[SCAN+rVV10] La2YGa (space group P4/mmm): mean Fermi velocity = 3.261 10⁵ m/s
[PBEsol] Hf2MnRh (space group P4/mmm), +1.6% uniaxial strain parallel to [110] (remark: doubtful): mean Fermi velocity = 3.829 10⁵ m/s